Calculated properties

r²SCAN+rVV10 run on Ta2PtSe7 [C2/m, no. 12] finished: number of electrons in occupied 5d states per Pt atom = 8.5, occupied Pt 5d band center relative to the Fermi level = -4.34 eV, number of electrons in occupied 5d states per Ta atom = 3.8, number of electrons in occupied 4p states per Se atom = 4.3, occupied Se 4p band center relative to the Fermi level = -3.47 eV
DFT-r2SCAN run on LaGa3SnS7 [P21/c, no. 14] finished: number of electrons in occupied 5d states per La atom = 1.6, number of electrons in occupied 4f states per La atom = 0.2, barycentre of the filled part of the La 4f band referenced to the valence band edge Ev = -1.66 eV, number of electrons in occupied 4s states per Ga atom = 0.9, barycentre of the filled part of the Ga 4s band referenced to the valence band edge Ev = -7.83 eV, number of electrons in occupied 4p states per Ga atom = 1.7
r²SCAN+U+rVV10 run on TlCrBr4 [C2/c, no. 15] finished: number of electrons in occupied 6s states per Tl atom = 2.0, barycentre of the filled part of the Tl 6s band referenced to the valence band edge Ev = -3.81 eV, number of electrons in occupied 6p states per Tl atom = 0.8, number of electrons in occupied 3d states per Cr atom = 4.5, barycentre of the filled part of the Cr 3d band referenced to the valence band edge Ev = -2.58 eV, number of electrons in occupied 4p states per Br atom = 5.4
DFT-r2SCAN run on Pd14CuSb [Amm2, no. 38] finished: number of electrons in occupied 5p states per Sb atom = 3.1, occupied Sb 5p band center relative to the Fermi level = -5.03 eV
DFT-r2SCAN run on La3Rh4In4 [Immm] finished: number of electrons in occupied 5s states per In atom = 1.1, occupied In 5s band center relative to the Fermi level = -5.84 eV, number of electrons in occupied 5p states per In atom = 1.9, occupied In 5p band center relative to the Fermi level = -2.69 eV
DFT-r2SCAN run on BaPd2Ga [P63/mmc] finished: number of electrons in occupied 5p states per Ba atom = 6.0, occupied Ba 5p band center relative to the Fermi level = -13.88 eV, number of electrons in occupied 4d states per Pd atom = 9.4, occupied Pd 4d band center relative to the Fermi level = -3.06 eV, number of electrons in occupied 4s states per Ga atom = 1.4, occupied Ga 4s band center relative to the Fermi level = -6.60 eV
r²SCAN+rVV10 run on C4H12ORe [C2/c, no. 15] finished: number of electrons in occupied 5d states per Re atom = 4.7, barycentre of the filled part of the Re 5d band referenced to the valence band edge Ev = -3.20 eV, number of electrons in occupied 1s states per H atom = 0.7, barycentre of the filled part of the H 1s band referenced to the valence band edge Ev = -5.68 eV, number of electrons in occupied 2p states per C atom = 3.6, barycentre of the filled part of the C 2p band referenced to the valence band edge Ev = -3.58 eV
r²SCAN+rVV10 run on NaLiPo [P4/nmm, no. 129] finished: number of electrons in occupied 6p states per Po atom = 5.3, barycentre of the filled part of the Po 6p band referenced to the valence band edge Ev = -1.39 eV
r²SCAN+U+rVV10 run on KZnCrCl6 [P-31c, no. 163] finished: number of electrons in occupied 3p states per Cl atom = 5.6, barycentre of the filled part of the Cl 3p band referenced to the valence band edge Ev = -1.70 eV
DFT-r2SCAN run on Zr3RhGa3 [Cmcm] finished: number of electrons in occupied 4p states per Ga atom = 2.4, occupied Ga 4p band center relative to the Fermi level = -2.75 eV
DFT-r2SCAN run on HfZrB3 [Cmcm, no. 63] finished: number of electrons in occupied 5d states per Hf atom = 3.0, occupied Hf 5d band center relative to the Fermi level = -2.18 eV, number of electrons in occupied 4d states per Zr atom = 2.9, occupied Zr 4d band center relative to the Fermi level = -3.24 eV, number of electrons in occupied 2p states per B atom = 2.5, occupied B 2p band center relative to the Fermi level = -3.98 eV
r²SCAN+U run on PuHfF7 [P21] finished: number of electrons in occupied 2p states per F atom = 5.5, barycentre of the filled part of the F 2p band referenced to the valence band edge Ev = -5.55 eV
r²SCAN+rVV10 run on K3P7 [P41, no. 76] finished: number of electrons in occupied 3p states per K atom = 6.0, barycentre of the filled part of the K 3p band referenced to the valence band edge Ev = -13.81 eV, number of electrons in occupied 3p states per P atom = 3.6, barycentre of the filled part of the P 3p band referenced to the valence band edge Ev = -2.82 eV
r²SCAN+U run on Ba3Fe(BO3)3 [R-3] finished: number of electrons in occupied 2p states per O atom = 5.1, barycentre of the filled part of the O 2p band referenced to the valence band edge Ev = -2.60 eV
DFT-r2SCAN run on ScHfPd2 [P4/mmm, no. 123] finished: number of electrons in occupied 3d states per Sc atom = 1.7, occupied Sc 3d band center relative to the Fermi level = -2.54 eV, number of electrons in occupied 5d states per Hf atom = 2.9, occupied Hf 5d band center relative to the Fermi level = -2.71 eV, number of electrons in occupied 4d states per Pd atom = 9.2, occupied Pd 4d band center relative to the Fermi level = -3.91 eV
r²SCAN+U run on CuFe2(AsO4)2(OH)2 [P-1, no. 2] finished: number of electrons in occupied 3d states per Cu atom = 9.2, barycentre of the filled part of the Cu 3d band referenced to the valence band edge Ev = -3.04 eV, number of electrons in occupied 3d states per Fe atom = 5.6, barycentre of the filled part of the Fe 3d band referenced to the valence band edge Ev = -5.66 eV, number of electrons in occupied 1s states per H atom = 0.3, barycentre of the filled part of the H 1s band referenced to the valence band edge Ev = -6.28 eV
DFT-r2SCAN run on Sc4CBiSb [Cmcm, no. 63] finished: number of electrons in occupied 6p states per Bi atom = 4.0, occupied Bi 6p band center relative to the Fermi level = -3.34 eV, number of electrons in occupied 5s states per Sb atom = 1.6, occupied Sb 5s band center relative to the Fermi level = -10.17 eV, number of electrons in occupied 5p states per Sb atom = 4.1, occupied Sb 5p band center relative to the Fermi level = -3.41 eV
r²SCAN+rVV10 run on Sn2PO4 [C2, no. 5] finished: number of electrons in occupied 5s states per Sn atom = 1.6, occupied Sn 5s band center relative to the Fermi level = -6.25 eV, number of electrons in occupied 5p states per Sn atom = 1.5, occupied Sn 5p band center relative to the Fermi level = -4.38 eV, number of electrons in occupied 3p states per P atom = 1.1, occupied P 3p band center relative to the Fermi level = -7.83 eV
DFT-r2SCAN run on Na3Gd(BO3)2 [P21/c, no. 14] finished: number of electrons in occupied 5d states per Gd atom = 1.2, barycentre of the filled part of the Gd 5d band referenced to the valence band edge Ev = -2.93 eV, number of electrons in occupied 4f states per Gd atom = 7.1, barycentre of the filled part of the Gd 4f band referenced to the valence band edge Ev = -2.37 eV, number of electrons in occupied 2p states per B atom = 1.1, barycentre of the filled part of the B 2p band referenced to the valence band edge Ev = -4.08 eV
DFT-r2SCAN run on V4AuGaN2 [P-6m2] finished: number of electrons in occupied 4p states per Ga atom = 2.3, occupied Ga 4p band center relative to the Fermi level = -3.54 eV, number of electrons in occupied 2p states per N atom = 4.1, occupied N 2p band center relative to the Fermi level = -6.55 eV
DFT-r2SCAN run on Li2MgPt2O6 [C2/m, no. 12] finished: number of electrons in occupied 5d states per Pt atom = 7.7, barycentre of the filled part of the Pt 5d band referenced to the valence band edge Ev = -3.57 eV, number of electrons in occupied 2p states per O atom = 5.0, barycentre of the filled part of the O 2p band referenced to the valence band edge Ev = -3.48 eV
DFT-r2SCAN run on zinc fluorozirconate [R-3, no. 148] finished: number of electrons in occupied 3d states per Zn atom = 10, barycentre of the filled part of the Zn 3d band referenced to the valence band edge Ev = -2.16 eV, number of electrons in occupied 4d states per Zr atom = 1.5, barycentre of the filled part of the Zr 4d band referenced to the valence band edge Ev = -3.09 eV, number of electrons in occupied 2p states per F atom = 5.6, barycentre of the filled part of the F 2p band referenced to the valence band edge Ev = -2.15 eV
DFT-r2SCAN run on Zr2BS MAX phase finished: number of electrons in occupied 4d states per Zr atom = 2.9, occupied Zr 4d band center relative to the Fermi level = -2.76 eV, number of electrons in occupied 2p states per B atom = 2.6, occupied B 2p band center relative to the Fermi level = -1.88 eV, number of electrons in occupied 3p states per S atom = 4.6, occupied S 3p band center relative to the Fermi level = -4.78 eV
r²SCAN+rVV10 run on RbCaBiCl6 [P-31c, no. 163] finished: number of electrons in occupied 4p states per Rb atom = 6.0, barycentre of the filled part of the Rb 4p band referenced to the valence band edge Ev = -8.51 eV, number of electrons in occupied 6s states per Bi atom = 2.0, barycentre of the filled part of the Bi 6s band referenced to the valence band edge Ev = -8.56 eV, number of electrons in occupied 6p states per Bi atom = 1.8, number of electrons in occupied 3p states per Cl atom = 5.6